According to LAK on r²SCAN geometries, an H atom (of a hydroxyl; nearest O at 0.975 and 1.99 Å; its O has Zn at 2.11 Å (which has 4 O), In at 2.24 Å (5 O), Zn at 2.25 Å (4 O)) at interstitial H (charge +1; as a hydroxyl; nearest metals Zn at 2.4 Å, Zn at 2.4 Å, Ga at 2.7 Å, In at 2.9 Å and Zn at 3.4 Å) in amorphous InGaZnO4 with a low mass density of 4.75 g cm⁻³ (remark: such values missed their lab check, which had only other elements; a learned potential made the glass) has a C_Q(²H) of 0.270 MHz and an asymmetry parameter η of the electric field gradient tensor of 0.06.